breakdown of Ti(NH3)F4 already adsorbed on N/Ti-terminated TiN(100) into TiF4* and NH3*
functional: harmonic transition-state theory on RPBE//rev-vdW-DF2
remark: a lower minimum than the products' lies just after the saddle
log10 of the backward rate constant in s⁻¹ (300 °C, per site at unit coverages): 6.6

InGaZnO4 (amorphous, low density, 4.75 g/cm³), O atom (bonded to 3 In and 1 Zn; 3.19 Å from the defect) at interstitial H (charge -1; as a hydroxyl; nearest metals In at 2.7 Å, In at 2.8 Å, In at 2.8 Å, Ga at 2.8 Å and Ga at 2.9 Å)
functional: HSE06 on r²SCAN geometries
remark: such values missed their lab check; a learned potential made the glass; it may ionize in a larger cell; metals trap two of the electrons, and in HSE06 such forms are almost never as stable as charge +1; includes a lasting rearrangement of the glass
quadrupole coupling C_Q of ¹⁷O: 2.73 MHz

isolated neutral H–Ca atom pair, energetically most favorable electronic state identified
functional: scalar-relativistic r²SCAN
energy of the next electron configuration found above the lowest (0.05 Å apart): 0.19 eV
energy of the next electron configuration found above the lowest (0.07 Å apart): 0.15 eV
energy of the next electron configuration found above the lowest (0.1 Å apart): 0.03 eV
energy of the next electron configuration found above the lowest (0.15 Å apart): 0.02 eV
energy of the next electron configuration found above the lowest (0.2 Å apart): 0.43 eV

gallium(III) oxide (C2/m), prototype: β-Ga2O3, cell: b < c < a, beta = 104°, compression ∥ [100], other σij = 0
functional: r²SCAN
stiffness of the softest long-wavelength acoustic wave (at 8% compressive strain): 9.2 GPa

clean platinum (111) surface, reaction Hf(NMe2)4 → C8H23HfN4* + H* (by C-H scission; Hf(NMe2)4 = tetrakis(dimethylamido)hafnium) at a full inhibitor layer of acetylacetone (enol) (bound by Hacac → C5H7O2* + ½ H2; 2.4 per nm²), surface cell area 1.67 nm², p = 10 Pa
functional: transition-state theory on rev-vdW-DF2//r²SCAN+rVV10
remark: not checked against measurements; with estimated vibrations
log10 of the rate constant of the reaction from the adsorbed state in s⁻¹ (250 °C): 7.2

freestanding (110)-oriented Hf0.5Zr0.5O2 thin film 8 cation layers thick, cut from the ferroelectric orthorhombic Pca2_1 phase, P along c, Hf and Zr ordered on alternate planes, F substituted for 3 O per 37 Å² on each face, 2 F per O removed
functional: r²SCAN+rVV10
remark: not checked against measurements; it may have no barrier to the lower form; only metastable
surface energy (mean of both faces, relative to the crystal and free HF and H2O at 0 K): -0.94 J/m²
energy relative to the bulk monoclinic (P21/c) phase and free HF and H2O at 0 K: -230.3 meV per cation
energy change from the bare film (per O replaced by 2 F, taking up HF and giving off H2O, negative if favorable): -2.222 eV
energy above the lowest structure found for this film: 11 meV per cation
magnitude of the difference between its faces' vacuum levels: 0.00 eV
change in ionisation energy from the bare film (from the bulk band edge, mean of both faces): 3.67 eV

Co at the Σ11 (113)[1-10] symmetric tilt grain boundary in fcc Cu, one solute atom per 0.85 nm²
functional: r²SCAN
remark: only its sign was checked against measurements
Rice-Wang change in the work of separation per solute atom (negative if embrittling) (solute at its most stable site on either fracture surface): 0.00 eV
change in the work of separation per area (solute at its most stable site on either fracture surface): 0.00 J/m²

cyclo[C(CH)CHCHCHCH]* + O* → cyclo[C(C)CHCHCHCH]* + OH* on Rh(211)
functional: rev-vdW-DF2
remark: this method missed its lab check
activation barrier from the separately adsorbed reactants: 0.80 eV

clean ruthenium (0001) surface, reaction Hf(MeCp)2Me(OMe) → C14H19HfO* + H* (by C-H scission; Hf(MeCp)2Me(OMe) = methoxo(methyl)bis(methylcyclopentadienyl)hafnium) at a full inhibitor layer of acetylacetone (enol) (bound by Hacac → C5H7O2* + ½ H2; 2.5 per nm²), surface cell area 1.57 nm², p = 10 Pa
functional: transition-state theory on optB88-vdW//r²SCAN+rVV10
remark: not checked against measurements; assumes that the H is carried off; with estimated vibrations
log10 of the net rate per site in s⁻¹, ignoring competing reactions (150 °C): -11.6
log10 of the net rate per site in s⁻¹, ignoring competing reactions (250 °C): -10.3
log10 of the net rate per site in s⁻¹, ignoring competing reactions (350 °C): -9.3

the aqueous cleavage of the Si-Ge bond of SiH3-GeH3 (a cluster model of SiGe) by F⁻, 3 further explicit waters, etchant at 1 mol/L, associative path
functional: ωB97M-V/SMD//B3LYP-D4
remark: this method missed its lab check; the change with temperature is unreliable; ωB97M-V's barriers for Ge and SiGe are far above those from measured etch rates
Gibbs energy barrier at 80 °C (largest rise from the reactants or any minimum reached first): 81.5 kJ/mol
log10 of the Eyring rate per bond in s⁻¹ (80 °C, 1 mol/L of etchant): 0.8

a C dangling bond (backed by three Si) near the interface of SiO2 on 4H-SiC(11-20), 0.9 Å into the 4H-SiC from interface 1
functional: HISS
remark: one site in one model; shallow levels aren't counted
stable charge with the Fermi level at the VBM of 4H-SiC: 0.00 e
stable charge with the Fermi level at the CBM of 4H-SiC: -1 e

V_O in amorphous In-Ga-O (In:Ga = 2:1 at. ratio), 180-atom supercell, sample 4
functional: DD-PBE0
remark: a learned potential made the glass; not checked against measurements
transition level below conduction band (+2/0, between each charge's most stable site): -0.30 eV